Relaxed structures from a DFT study of Cr on Ga's site in GaP (F-43m)

They can include metastable forms, forms that only their symmetry keeps from distorting, and reference structures, such as a clean host or a free molecule. Many lattices were held, and may come from another functional. Learned potentials proposed many of the starting structures, and made any amorphous part.

A supercell with the defect (1 Cr, 107 Ga and 108 P atoms, charge -2, net moment 5 μB), relaxed in HSE06:
216
Lattice="0 0 16.3558 0 16.3559 0 -16.3559 0 0" pbc="T T T"
Cr -16.354 0.002 0.003
Ga -10.922 0 0
Ga -5.434 -0.001 0
Ga -13.64 2.715 0.042
Ga -8.178 2.723 0
Ga 0.001 5.434 0
Ga -10.896 5.46 0.005
Ga -13.633 8.178 0
Ga -8.178 8.178 -0.001
Ga -2.723 8.178 0
Ga -5.459 10.896 0.005
Ga 0 10.922 -0.001
Ga -8.178 13.633 0
Ga -2.713 13.64 0.042
P -14.97 1.386 1.384
P -9.544 1.363 1.362
P -4.074 1.361 1.362
P -12.249 4.108 1.363
P -6.814 4.089 1.364
P -1.361 4.074 1.361
P -14.993 6.813 1.362
P -9.534 6.822 1.365
P -4.089 6.814 1.364
P -12.268 9.543 1.363
P -6.822 9.534 1.365
P -1.363 9.544 1.362
P -4.108 12.249 1.363
P -14.996 12.284 1.36
P -9.543 12.268 1.363
P -12.284 14.996 1.36
P -6.813 14.993 1.362
P -1.385 14.974 1.383
Ga -13.642 0.043 2.713
Ga -8.178 0 2.723
Ga -16.314 2.715 2.715
Ga -10.908 2.729 2.729
Ga -5.439 2.714 2.714
Ga -13.627 5.449 2.729
Ga -8.176 5.45 2.725
Ga -2.714 5.439 2.714
Ga -10.907 8.181 2.725
Ga -5.45 8.176 2.726
Ga 0 8.178 2.723
Ga -13.643 10.918 2.713
Ga -8.181 10.907 2.725
Ga -2.729 10.908 2.729
Ga -10.918 13.643 2.713
Ga -5.449 13.627 2.728
Ga -0.043 13.643 2.712
Ga -2.715 16.314 2.713
P -12.25 1.363 4.106
P -6.814 1.364 4.089
P -1.362 1.361 4.073
P -14.993 4.108 4.107
P -9.538 4.091 4.091
P -4.086 4.086 4.086
P -12.265 6.819 4.091
P -6.814 6.814 4.09
P -1.364 6.814 4.089
P -14.993 9.543 4.088
P -9.542 9.542 4.089
P -4.091 9.538 4.091
P -1.363 12.25 4.106
P -12.271 12.271 4.085
P -6.819 12.265 4.091
P -14.996 14.996 4.072
P -9.543 14.993 4.088
P -4.108 14.994 4.107
Ga -0.001 0 5.434
Ga -13.627 2.729 5.447
Ga -8.176 2.726 5.45
Ga -2.714 2.714 5.439
Ga -5.447 5.447 5.448
Ga -13.631 8.181 5.449
Ga -2.726 8.176 5.45
Ga -10.909 10.909 5.446
Ga -13.643 13.643 5.438
Ga -8.181 13.631 5.449
Ga -2.729 13.627 5.447
Ga -10.897 0.006 5.459
Ga -16.351 5.459 5.46
Ga -10.904 5.452 5.451
Ga -8.178 8.178 5.45
Ga -5.452 10.904 5.451
Ga -0.006 10.897 5.459
Ga -5.459 16.351 5.46
P -14.994 1.363 6.811
P -9.534 1.365 6.821
P -4.088 1.364 6.814
P -12.265 4.091 6.818
P -6.814 4.09 6.814
P -1.364 4.088 6.814
P -14.991 6.822 6.821
P -9.54 6.816 6.816
P -4.09 6.814 6.814
P -12.266 9.542 6.814
P -6.816 9.54 6.816
P -1.365 9.535 6.821
P -14.993 12.268 6.813
P -9.542 12.266 6.814
P -4.091 12.265 6.818
P -12.268 14.993 6.813
P -6.822 14.991 6.821
P -1.363 14.994 6.812
Ga -13.633 0 8.177
Ga -8.178 0.001 8.178
Ga -2.723 0 8.178
Ga -10.906 2.726 8.18
Ga -5.449 2.725 8.176
Ga 0 2.723 8.178
Ga -13.631 5.45 8.18
Ga -2.725 5.449 8.176
Ga -8.178 5.451 8.178
Ga -10.906 8.178 8.178
Ga -5.451 8.178 8.178
Ga -0.001 8.178 8.178
Ga -13.631 10.907 8.175
Ga -8.178 10.906 8.178
Ga -2.726 10.906 8.18
Ga -10.907 13.631 8.175
Ga -5.45 13.631 8.18
Ga 0 13.633 8.177
P -12.267 1.364 9.542
P -6.821 1.365 9.535
P -1.362 1.362 9.544
P -14.992 4.089 9.542
P -9.541 4.09 9.542
P -4.09 4.09 9.539
P -12.266 6.814 9.542
P -6.815 6.815 9.541
P -1.365 6.821 9.535
P -14.991 9.534 9.534
P -9.54 9.54 9.54
P -4.09 9.542 9.542
P -12.265 12.265 9.537
P -6.814 12.266 9.542
P -1.364 12.267 9.542
P -14.993 14.993 9.543
P -9.534 14.991 9.534
P -4.089 14.992 9.542
Ga -5.458 0.005 10.898
Ga 0 -0.001 10.922
Ga -13.642 2.714 10.917
Ga -8.179 2.725 10.906
Ga -2.728 2.728 10.91
Ga -10.908 5.447 10.908
Ga -5.451 5.451 10.905
Ga -0.005 5.458 10.898
Ga -13.631 8.176 10.906
Ga -8.178 8.178 10.905
Ga -2.725 8.179 10.906
Ga -16.351 10.896 10.896
Ga -10.904 10.904 10.904
Ga -5.447 10.908 10.908
Ga -13.627 13.627 10.907
Ga -8.176 13.631 10.906
Ga -2.714 13.641 10.917
Ga -10.896 16.351 10.897
P -14.993 12.249 12.248
P -12.249 14.993 12.248
P -14.995 1.36 12.283
P -9.542 1.364 12.267
P -4.105 1.361 12.251
P -12.27 4.086 12.27
P -6.817 4.09 12.266
P -1.361 4.105 12.251
P -14.992 6.814 12.267
P -9.541 6.814 12.266
P -4.09 6.817 12.266
P -12.265 9.538 12.265
P -6.814 9.541 12.266
P -1.364 9.542 12.267
P -9.538 12.265 12.265
P -4.086 12.27 12.27
P -6.814 14.992 12.267
P -1.361 14.993 12.283
Ga -8.178 0 13.633
Ga -2.711 0.04 13.645
Ga -10.917 2.714 13.642
Ga -5.446 2.727 13.628
Ga -0.041 2.713 13.644
Ga -13.641 5.439 13.642
Ga -8.179 5.449 13.63
Ga -2.727 5.446 13.628
Ga -10.906 8.176 13.63
Ga -5.449 8.179 13.63
Ga 0 8.178 13.633
Ga -13.627 10.908 13.627
Ga -8.176 10.906 13.63
Ga -2.714 10.917 13.642
Ga -16.314 13.64 13.641
Ga -10.908 13.627 13.627
Ga -5.439 13.642 13.642
Ga -13.641 16.314 13.641
P -12.283 1.361 14.994
P -6.812 1.362 14.994
P -1.382 1.384 14.976
P -14.993 4.074 14.995
P -9.542 4.089 14.992
P -4.105 4.105 14.995
P -12.267 6.814 14.992
P -6.821 6.821 14.991
P -1.362 6.812 14.994
P -14.993 9.544 14.993
P -9.535 9.535 14.991
P -4.088 9.542 14.992
P -12.25 12.25 14.993
P -6.814 12.267 14.992
P -1.361 12.283 14.994
P -14.975 14.973 14.971
P -9.544 14.994 14.993
P -4.074 14.994 14.995
Ga -2.714 2.714 16.315
Ga -10.897 10.897 16.35
Ga -13.645 13.643 16.313
Ga -5.458 5.458 16.351
